transition-state theory on HSE06-D3(BJ)//r2SCAN+rVV10 gives the reaction Ru(tmm)(CO)3 → Ru(tmm)(CO)2* + CO (Ru(tmm)(CO)3 = tricarbonyl(trimethylenemethane)ruthenium) at a full inhibitor layer of acetic acid (bound by AcOH + OH* → C2H3O2* + H2O; 3.9 per nm²), less one molecule per cell, on amorphous Ta₂O₅ with 4.7 OH/nm² (1.27 nm² cell, gas at 10 Pa) (remark: not checked against measurements; from a constrained structure, not a true saddle; one patch of a glass that a learned potential made; the slab has a lower form; with estimated vibrations) a log10 k_fwd (k_fwd in s⁻¹, adsorbed reactant) at 250 °C of -6.5. LDA predicts that a 5-layer stack of WS2 in AbA BcB AbA BcB CbC stacking (sites lettered from the bottom, anions in capitals) (remark: not checked against measurements) has an in-plane lattice parameter a constrained to the monolayer value of 3.131 Å, an electrostatic potential step Δφ across the slab (vacuum above minus below) of -79.8 mV and an out-of-plane 2D polarisation (positive upwards) of -0.707 pC/m. rev-vdW-DF2//r2SCAN+rVV10 gives the reaction AsH2C(CH3)3(g) → AsHC(CH3)3* + H* (dissociative adsorption) at the two atoms of one dimer (bare Si and bare Si) on Si(001) 2x1 (rest of the surface covered with Cl) (2.36 nm² cell) (remark: r2SCAN+rVV10 missed its lab check on barriers) a reaction barrier with respect to the adsorbed initial state of 0.66 eV, a relative energy of the TS (separated reactants = 0) of -1.00 eV and a ΔE‡_rev of 1.34 eV. r²SCAN predicts that the Σ83 (735)[11-2] symmetric tilt grain boundary in diamond-cubic Ge (remark: may depend on the cell's size) has a largest interstitial void radius, measured to the nearest nucleus of 2.93 Å.